Task: estimate the HSEsol result for the (100) SrRuSi3 surface [I4mm] (8.4 Å film).
Answer: density of states within about 0.2 eV of the Fermi level 0.391 states/eV per atom